* ReTe2 [Pa-3]: PBEsol density of states within about 0.4 eV of the Fermi level 1.019 states/eV per atom
* AlYN2 [P-4m2]: MS2 hole mass (harmonic mean over directions) 1.221 m_e